DFT results

Calculations on an O atom (bonded to 3 Ga at 1.83 to 1.98 Å) (the lower in coupling of 2 such) in amorphous form of Ga2O3 (quenched sample no. 8, free of defects) with r2SCAN (remark: such values missed their lab check; a learned potential made the glass) yield a C_Q (e²qQ/h) of ¹⁷O of 4.29 MHz and an asymmetry parameter of the nuclear quadrupole interaction of 0.59.

With HSE06 on r2SCAN geometries, we obtain for an O atom (bonded to 2 In and 1 Ga at 1.84 to 2.16 Å) in amorphous In-Ga oxide (In:Ga = 1:2) (defect-free, quenched sample 4) (remark: such values missed their lab check; a learned potential made the glass) a C_Q (e²qQ/h) of ¹⁷O of 6.33 MHz.

Calculations on an O atom (bonded to 1 In and 2 Ga; 3.68 Å from the defect) at an O vacancy (charge 0; the missing O was bonded to 3 In and 1 Ga; nearest metals Ga at 1.6 Å, In at 2.1 Å, In at 2.3 Å, In at 2.6 Å and In at 3.2 Å) in amorphous indium gallium oxide with an atomic In:Ga ratio of 1:1 with r2SCAN (remark: such values missed their lab check; a learned potential made the glass) yield a C_Q (e²qQ/h) of ¹⁷O of 5.66 MHz and an asymmetry parameter of the nuclear quadrupole interaction of 0.29.

With HSE06 on r2SCAN geometries, we obtain for an O atom (bonded to 3 In; 2.94 Å from the defect) at an O vacancy (charge 0; the missing O was bonded to 2 In and 1 Ga; nearest metals In at 1.6 Å, Ga at 1.7 Å, In at 2.6 Å, In at 3.3 Å and In at 3.6 Å) in amorphous indium gallium oxide with an atomic In:Ga ratio of 2:1 (remark: such values missed their lab check; a learned potential made the glass) a C_Q (e²qQ/h) of ¹⁷O of 5.90 MHz.

Calculations on an O atom (bonded to 4 In; 2.39 Å from the defect) at an O vacancy holding two H (charge +2; as one H on metal and a hydroxyl; the missing O was bonded to 4 In; nearest metals In at 1.9 Å, In at 2.0 Å, In at 2.4 Å, In at 2.6 Å and In at 3.3 Å) in amorphous indium zinc oxide with an atomic In:Zn ratio of 2:1 with HSE06 on r2SCAN geometries (remark: such values missed their lab check; a learned potential made the glass; includes a lasting rearrangement of the glass) yield a C_Q (e²qQ/h) of ¹⁷O of 2.15 MHz.

Calculations on an O atom (neighbours Zn at 2.01 Å (which has 4 O), Zn at 2.04 Å (4 O), In at 2.13 Å (5 O), In at 2.15 Å (5 O); 3.94 Å from the defect) at an O vacancy holding one H (charge +1; as H on metal; the missing O was bonded to 3 In; nearest metals In at 1.9 Å, In at 2.3 Å, In at 2.6 Å, Zn at 3.3 Å and Zn at 3.3 Å) in amorphous indium zinc oxide with an atomic In:Zn ratio of 1:1 with HSE06 on r2SCAN geometries (remark: such values missed their lab check; a learned potential made the glass; includes a lasting rearrangement of the glass) yield a C_Q (e²qQ/h) of ¹⁷O of 3.22 MHz and an asymmetry parameter of the nuclear quadrupole interaction of 0.53.

With HSE06 on r2SCAN geometries, we obtain for an O atom (bonded to 2 In, 1 Ga and 1 Zn; 3.77 Å from the defect) at an O vacancy holding two H (charge +2; as one H on metal and a hydroxyl; the missing O was bonded to 2 In and 1 Ga; nearest metals In at 2.0 Å, In at 2.1 Å, Ga at 2.8 Å, Ga at 3.0 Å and Ga at 3.4 Å) in amorphous In-Ga-Zn oxide (In:Ga:Zn = 3:2:1) (remark: such values missed their lab check; a learned potential made the glass) a C_Q (e²qQ/h) of ¹⁷O of -2.69 MHz.

With LAK on r2SCAN geometries, we obtain for an O atom (bonded to 3 In and 1 Zn; to 2 In and 1 Zn without the defect; 2.93 Å from the defect) at interstitial H (charge -1; as a hydroxyl; nearest metals Zn at 2.4 Å, Zn at 2.4 Å, In at 2.6 Å, Zn at 2.7 Å and In at 2.9 Å) in amorphous In-Zn oxide (In:Zn = 1:5) (remark: such values missed their lab check; a learned potential made the glass; it may ionize in a larger cell; metals trap two of the electrons, and in HSE06 such forms are almost never as stable as charge +1) a C_Q (e²qQ/h) of ¹⁷O of 2.79 MHz.